DFT results

## monoclinic HfZrO4 (Pc), Au substitutional on Hf, polar orthorhombic phase, Hf and Zr in alternate (001) planes, charge +1
r²SCAN results
remark: such values missed their lab check
initial-state O 1s binding-energy shift from the perfect crystal (one atom 3.3 Å from the defect's centre): 0.18 eV
initial-state O 1s binding-energy shift from the perfect crystal (one atom 3.6 Å from the defect's centre): 0.14 eV
initial-state O 1s binding-energy shift from the perfect crystal (one atom 4.5 Å from the defect's centre): 0.29 eV

## low quartz (SiO2), Zr substitutional on Si next to the O self-interstitial, charge 0
r²SCAN results
remark: such values missed their lab check
initial-state O 1s binding-energy shift from the perfect crystal (one atom 3.7 Å from the defect's centre): -0.01 eV
initial-state Si 2p binding-energy shift from the perfect crystal (one atom 3.9 Å from the defect's centre): 0.07 eV
initial-state O 1s binding-energy shift from the perfect crystal (one atom 4.2 Å from the defect's centre): -0.02 eV

## beta-Ga2O3 (C2/m), vacancy on the O sublattice next to an interstitial H atom, charge +1, on the O site with 3 Ga at 1.84 to 1.94 Å
r²SCAN results
remark: such values missed their lab check; the H fills the vacancy
initial-state O 1s binding-energy shift from the perfect crystal (mean over 2 atoms 3.0 Å from the defect's centre, the higher in value of 2 sorts there): 0.43 eV
initial-state O 1s binding-energy shift from the perfect crystal (one atom 3.1 Å from the defect's centre): 0.26 eV
initial-state O 1s binding-energy shift from the perfect crystal (one atom 4.1 Å from the defect's centre): 0.52 eV

## monoclinic InGaZnO4 (P2/m), Si substitutional on Ga next to a vacancy on the Ga sublattice, Ga and Zn ordered in rows, charge -2
r²SCAN results
remark: such values missed their lab check
initial-state O 1s binding-energy shift from the perfect crystal (one atom 1.1 Å from the defect's centre): -1.23 eV
initial-state O 1s binding-energy shift from the perfect crystal (one atom 2.3 Å from the defect's centre): -0.41 eV
initial-state O 1s binding-energy shift from the perfect crystal (one atom 2.4 Å from the defect's centre): -0.10 eV
initial-state O 1s binding-energy shift from the perfect crystal (one atom 2.6 Å from the defect's centre): -1.57 eV
initial-state O 1s binding-energy shift from the perfect crystal (one atom 2.7 Å from the defect's centre): -1.83 eV
initial-state O 1s binding-energy shift from the perfect crystal (one atom 3.1 Å from the defect's centre): -1.20 eV

## rutile SnO2, N substitutional on O next to a Zn substitutional on Sn, charge +3
r²SCAN results
remark: such values missed their lab check
initial-state O 1s binding-energy shift from the perfect crystal (one atom 1.9 Å from the defect's centre): 4.16 eV
initial-state O 1s binding-energy shift from the perfect crystal (one atom 2.0 Å from the defect's centre): 3.75 eV
initial-state O 1s binding-energy shift from the perfect crystal (one atom 2.1 Å from the defect's centre): 0.93 eV
initial-state O 1s binding-energy shift from the perfect crystal (one atom 2.2 Å from the defect's centre): 0.63 eV
initial-state O 1s binding-energy shift from the perfect crystal (one atom 2.6 Å from the defect's centre): 0.70 eV
initial-state O 1s binding-energy shift from the perfect crystal (one atom 3.3 Å from the defect's centre): 1.35 eV

## monoclinic HfO2 (P21/c), S on O's site next to interstitial H, charge -1, on the O site with 3 Hf at 2.04 to 2.14 Å
r²SCAN results
remark: such values missed their lab check
initial-state O 1s binding-energy shift from the perfect crystal (one atom 3.6 Å from the defect's centre): -0.38 eV
initial-state O 1s binding-energy shift from the perfect crystal (one atom 3.7 Å from the defect's centre): -0.11 eV
initial-state O 1s binding-energy shift from the perfect crystal (one atom 3.8 Å from the defect's centre): -0.34 eV
initial-state O 1s binding-energy shift from the perfect crystal (one atom 5.3 Å from the defect's centre): -0.32 eV

## monoclinic ZrO2 (P21/c), N substitutional on O next to a vacancy on the O sublattice, charge -1, on the O site with 4 Zr at 2.15 to 2.27 Å
r²SCAN results
remark: such values missed their lab check
initial-state O 1s binding-energy shift from the perfect crystal (one atom 2.8 Å from the defect's centre): -0.14 eV
initial-state O 1s binding-energy shift from the perfect crystal (one atom 2.9 Å from the defect's centre, the lower in value of 2 sorts there): -0.32 eV
initial-state O 1s binding-energy shift from the perfect crystal (one atom 2.9 Å from the defect's centre, the higher in value of 2 sorts there): -0.11 eV
initial-state O 1s binding-energy shift from the perfect crystal (one atom 3.0 Å from the defect's centre, the lower in value of 2 sorts there): -0.16 eV
initial-state O 1s binding-energy shift from the perfect crystal (one atom 3.0 Å from the defect's centre, the higher in value of 2 sorts there): -0.03 eV
initial-state O 1s binding-energy shift from the perfect crystal (one atom 3.1 Å from the defect's centre): -0.19 eV

## ZnO, interstitial Li atom, charge +1
r²SCAN results
remark: such values missed their lab check
initial-state O 1s binding-energy shift from the perfect crystal (mean over 3 atoms 1.9 Å from the defect's centre): 0.60 eV
initial-state O 1s binding-energy shift from the perfect crystal (one atom 2.5 Å from the defect's centre): 0.53 eV
initial-state O 1s binding-energy shift from the perfect crystal (mean over 2 atoms 2.6 Å from the defect's centre): 0.53 eV
initial-state O 1s binding-energy shift from the perfect crystal (mean over 3 atoms 3.8 Å from the defect's centre): 0.40 eV

## A-La2O3, vacancy on the La sublattice next to an interstitial H atom, charge -2
r²SCAN results
remark: such values missed their lab check
initial-state O 1s binding-energy shift from the perfect crystal (one atom 1.5 Å from the defect's centre): 0.83 eV
initial-state O 1s binding-energy shift from the perfect crystal (mean over 2 atoms 2.7 Å from the defect's centre): -0.56 eV
initial-state O 1s binding-energy shift from the perfect crystal (one atom 2.9 Å from the defect's centre): -0.44 eV
initial-state O 1s binding-energy shift from the perfect crystal (one atom 3.0 Å from the defect's centre): -0.46 eV
initial-state O 1s binding-energy shift from the perfect crystal (one atom 3.2 Å from the defect's centre): -0.48 eV
initial-state O 1s binding-energy shift from the perfect crystal (one atom 3.6 Å from the defect's centre): -0.46 eV

## α-SnO (P4/nmm), oxygen divacancy, charge 0
r²SCAN results
remark: such values missed their lab check
initial-state O 1s binding-energy shift from the perfect crystal (one atom 2.9 Å from the defect's centre): 0.05 eV
initial-state O 1s binding-energy shift from the perfect crystal (mean over 3 atoms 3.0 Å from the defect's centre): 0.04 eV
initial-state O 1s binding-energy shift from the perfect crystal (mean over 2 atoms 4.0 Å from the defect's centre): 0.14 eV
initial-state O 1s binding-energy shift from the perfect crystal (mean over 2 atoms 4.8 Å from the defect's centre): 0.06 eV
initial-state O 1s binding-energy shift from the perfect crystal (mean over 2 atoms 4.9 Å from the defect's centre): 0.07 eV

## anatase TiO2, F substitutional on O next to an Y substitutional on Ti, charge 0
r²SCAN results
remark: such values missed their lab check
initial-state O 1s binding-energy shift from the perfect crystal (one atom 4.0 Å from the defect's centre): 0.17 eV
initial-state O 1s binding-energy shift from the perfect crystal (mean over 2 atoms 5.0 Å from the defect's centre): -0.18 eV

## alpha-Al2O3 (R-3c), P on Al's site, charge -4
r²SCAN results
remark: such values missed their lab check
initial-state O 1s binding-energy shift from the perfect crystal (one atom 1.8 Å from the defect's centre): -2.09 eV
initial-state O 1s binding-energy shift from the perfect crystal (one atom 2.1 Å from the defect's centre): -2.09 eV
initial-state O 1s binding-energy shift from the perfect crystal (one atom 2.6 Å from the defect's centre): -2.91 eV
initial-state O 1s binding-energy shift from the perfect crystal (one atom 2.7 Å from the defect's centre): -2.77 eV
initial-state O 1s binding-energy shift from the perfect crystal (one atom 2.8 Å from the defect's centre, the lower in value of 2 sorts there): -1.89 eV
initial-state O 1s binding-energy shift from the perfect crystal (one atom 2.8 Å from the defect's centre, the higher in value of 2 sorts there): -1.77 eV

## cubic In2O3, F substitutional on O next to a Mg substitutional on In, charge 0, on the In site with 6 O at 2.18 Å
r²SCAN results
remark: such values missed their lab check
initial-state O 1s binding-energy shift from the perfect crystal (mean over 2 atoms 2.2 Å from the defect's centre): -0.29 eV
initial-state O 1s binding-energy shift from the perfect crystal (one atom 2.4 Å from the defect's centre): -0.47 eV
initial-state O 1s binding-energy shift from the perfect crystal (one atom 2.5 Å from the defect's centre): -0.47 eV
initial-state O 1s binding-energy shift from the perfect crystal (one atom 3.1 Å from the defect's centre): -0.49 eV
initial-state O 1s binding-energy shift from the perfect crystal (one atom 3.3 Å from the defect's centre): 0.11 eV
initial-state O 1s binding-energy shift from the perfect crystal (one atom 3.4 Å from the defect's centre): 0.29 eV

## rutile GeO2, vacancy on the Ge sublattice, charge -4
r²SCAN results
remark: such values missed their lab check
initial-state O 1s binding-energy shift from the perfect crystal (mean over 4 atoms 2.0 Å from the defect's centre, the lower in value of 2 sorts there): -3.11 eV
initial-state O 1s binding-energy shift from the perfect crystal (mean over 2 atoms 2.0 Å from the defect's centre, the higher in value of 2 sorts there): -2.70 eV
initial-state Ge 2p binding-energy shift from the perfect crystal (mean over 2 atoms 2.7 Å from the defect's centre): -1.86 eV
initial-state Ge 2p binding-energy shift from the perfect crystal (mean over 8 atoms 3.4 Å from the defect's centre): -1.39 eV

## MgO (Fm-3m), Ge on Mg's site, charge 0
r²SCAN results
remark: such values missed their lab check
initial-state O 1s binding-energy shift from the perfect crystal (mean over 6 atoms 2.2 Å from the defect's centre): 0.12 eV